Calculated properties

1. CaAg₂SnGe in #63: MS-PBEl (remark: doubtful: it includes the strain energy of another functional's geometry) CaAg₂Ge₂–CaAg₂Sn₂ mixing energy (I4/mmm endmembers as reference) 8.078 meV per atom